Compound	Symmetry	Functional	Result
Cs2KAsCl6	Fm-3m	r2SCAN+rVV10	nearest-neighbour As–Cl distance 2.49 Å; nearest-neighbour K–Cl distance 2.92 Å; nearest-neighbour Cs–Cl distance 3.83 Å
CaSn2P2	P63/mmc	r2SCAN+rVV10 shifted to the HSE06 gap	long-wavelength index of refraction 3.12; high-frequency dielectric constant 9.76; RI at 589 nm 3.82; long-wavelength refractive-index anisotropy 0.266; birefringence (λ = 589 nm) 0.365; absorption threshold for vertical transitions at α = 1 μm⁻¹ 1.86 eV
Zn2Ag2SrBa	P-3m1, #164	DFT (r2SCAN)	elastic constant C11 59.5 GPa; elastic constant C12 43.0 GPa; elastic constant C13 27.8 GPa; elastic constant C33 37.7 GPa; elastic constant C44 9.5 GPa; elastic constant C14 0.0 GPa
Pb3TeO6	R-3, #148	DFT (r2SCAN)	E above hull 48 meV per atom; atomisation energy per atom 3.99 eV per atom; crystal density 8.26 g/cm3; SOC-corrected formation energy -1.114 eV per atom
Sr2AlGe2	C2/m	DFT (r2SCAN)	maximum ρλ over the transport axes 50.1 ×10⁻¹⁶ Ω m²
Y4Se7S	P1, #1	DFT (r2SCAN)	∂Eg/∂p -67.7 meV/GPa; calculated band-gap deformation potential dE_g/d ln V 5.05 eV; calculated direct band gap deformation potential ∂Eg,dir/∂ln V 2.99 eV; incompressibility K 74.6 GPa
Co9Ta2La	R-3m, #166	DFT (r2SCAN)	ΔHf 0.02 eV per atom
Cu3Pt4Mg2	C2/m, #12	DFT (r2SCAN)	⟨q_Bader⟩(Mg) 1.63 e; ⟨q_Bader⟩(Pt) -0.91 e; ⟨q_Bader⟩(Cu) 0.13 e
K2GeSe2S	C2/m, #12	r2SCAN+rVV10	calculated Eg^dir 2.14 eV
C15H9ClO2	P-1	r2SCAN+rVV10	VB1–VB2 splitting 0.08 eV
Co2ScB4	Immm, #71	DFT (r2SCAN)	bare intraband plasma frequency ħω_p 2.80 eV; energy of the lowest plasmon mode 22.54 eV; solar absorptance of an opaque sample 46 %; daylight transmission at 10 nm thickness 22 %; mean ε2 over 800–2500 nm (interband only, no Drude term) 33
MgIn2Ge	P4/mmm	DFT (r2SCAN)	4p-projected electron count per Ge site in the occupied bands 2.8; occupied Ge 4p band center relative to the Fermi level -2.98 eV